Within PBEsol on HSE06 geometries, interstitial Co (Co_i) in Si-I (charge 0, spin 1/2, about D3d symmetry, nucleus: Si with 1 Co at 2.33 Å and 4 Si at 2.33 to 2.43 Å, 2.33 Å from the atom with the most spin, mean of 6 alike) (remark: not HSE06's ground state; another electronic state than HSE06's; not a gapped ground state in this method; the isotropic part lacks core polarization) is found to have a ²⁹Si a_iso of 2.39 MHz and an anisotropic HF interaction constant b for ²⁹Si (defined by A∥ = a + 2b) of 1.68 MHz.
The F-Ti pair (F_O–Ti_Hf) in HfSiO4 [I41/amd, no. 141] (charge -1, spin 1, about Cs symmetry, nucleus: Si with 4 O at 1.61 to 1.64 Å, 3.61 Å from the atom with the most spin) was studied in PBEsol on HSE06 geometries (remark: the isotropic part lacks core polarization), where its ²⁹Si a_iso equals -4.68 MHz and its anisotropic HF interaction constant b for ²⁹Si (defined by A∥ = a + 2b) equals -0.24 MHz.
Within r²SCAN on HSE06 geometries, a Hg dopant on a Si site (Hg_Si) in beta-Si3N4 (charge -1, spin 1/2, about Cs symmetry, nucleus: Si with 4 N at 1.69 to 1.73 Å, 1.69 Å from the atom with the most spin) (remark: the isotropic part lacks core polarization) is found to have a ²⁹Si a_iso of 12.2 MHz and an anisotropic HF interaction constant b for ²⁹Si (defined by A∥ = a + 2b) of -1.96 MHz.
Within HSE, an Ir dopant on a Si site (Ir_Si) in zincblende SiGe [F-43m, no. 216] (an ordered alloy, charge 0, spin 1/2, about C3v symmetry, nucleus: Si with 4 Ge at 2.39 to 2.40 Å, 4.03 Å from the atom with the most spin, mean of 3 alike) (remark: the isotropic part lacks core polarization) is found to have a ²⁹Si a_iso of -45.3 MHz and an anisotropic HF interaction constant b for ²⁹Si (defined by A∥ = a + 2b) of -5.49 MHz.
Within PBEsol on HSE06 geometries, the Mg-P pair (Mg_Si–P_C) in 4H-SiC (4H polytype, charge +1, spin 1, on the quasi-cubic site of C and the quasi-cubic site of Si, about Cs symmetry, nucleus: Si with 4 C at 1.85 to 1.88 Å, 1.85 Å from the atom with the most spin, mean of 2 alike, the higher in isotropic coupling's size of 2 such) (remark: the isotropic part lacks core polarization) is found to have a ²⁹Si a_iso of 9.82 MHz and an anisotropic HF interaction constant b for ²⁹Si (defined by A∥ = a + 2b) of -0.60 MHz.
Within PBEsol on HSE06 geometries, Mg on Al's site next to Si on Al's site in θ-Al2O3 [C2/m] (charge +1, spin 1/2, on the Al site with 4 O at a mean 1.77 Å and the Al site with 6 O at a mean 1.93 Å, about C1 symmetry, nucleus: Si with 4 O at 1.62 to 1.67 Å, part of the defect, 4.38 Å from the atom with the most spin) (remark: HSE06, which gave the structure, may spread the hole too far; the isotropic part lacks core polarization) is found to have a ²⁹Si a_iso of 0.19 MHz and an anisotropic HF interaction constant b for ²⁹Si (defined by A∥ = a + 2b) of -0.14 MHz.
The S-vacancy pair (S_O–Vac_Si) in alpha-quartz SiO2 [P3221, no. 154] (charge -1, spin 1/2, about C1 symmetry, nucleus: Si with 4 O at 1.62 to 1.83 Å and 1 S at 2.26 Å, 2.26 Å from the atom with the most spin) was studied in r²SCAN on HSE06 geometries (remark: this charge is never the stable one; the isotropic part lacks core polarization), where its ²⁹Si a_iso equals 21.7 MHz and its anisotropic HF interaction constant b for ²⁹Si (defined by A∥ = a + 2b) equals -1.21 MHz.
Within PBEsol on HSE06 geometries, the P-vacancy pair (P_Si–Vac_Si) in zircon-type ZrSiO4 (charge 0, spin 1/2, about Cs symmetry, nucleus: Si with 4 O at 1.62 to 1.64 Å, 3.38 Å from the atom with the most spin) (remark: the isotropic part lacks core polarization) is found to have a ²⁹Si a_iso of 0.42 MHz and an anisotropic HF interaction constant b for ²⁹Si (defined by A∥ = a + 2b) of -0.35 MHz.
A Cr dopant on a Si site (Cr_Si) in Si2N2O [Cmc21, no. 36] (charge -2, spin 2, about C1 symmetry, nucleus: Si with 1 O at 1.65 Å and 3 N at 1.65 to 1.76 Å, 3.22 Å from the atom with the most spin) was studied in PBEsol on HSE06 geometries (remark: the isotropic part lacks core polarization), where its ²⁹Si a_iso equals -8.62 MHz and its anisotropic HF interaction constant b for ²⁹Si (defined by A∥ = a + 2b) equals -0.51 MHz.
Within HSE, the F-Si pair (F_O–Si_Zr) in m-ZrO2 (charge 0, spin 1/2, on the O site with 4 Zr at a mean 2.21 Å, about C1 symmetry, nucleus: Si with 3 O at 1.66 to 1.68 Å, part of the defect and with the most spin) (remark: this charge is never the stable one; the isotropic part lacks core polarization) is found to have a ²⁹Si a_iso of -1583 MHz and an anisotropic HF interaction constant b for ²⁹Si (defined by A∥ = a + 2b) of -61.4 MHz.
The Si-O pair (Si_La–O_i) in hexagonal La2O3 (charge +2, spin 1/2, about Cs symmetry, nucleus: Si with 4 O at 1.65 to 1.68 Å, part of the defect, 2.96 Å from the atom with the most spin) was studied in DD-PBE0 on HSE06 geometries (remark: the isotropic part lacks core polarization), where its ²⁹Si a_iso equals 1.34 MHz and its anisotropic HF interaction constant b for ²⁹Si (defined by A∥ = a + 2b) equals -0.41 MHz.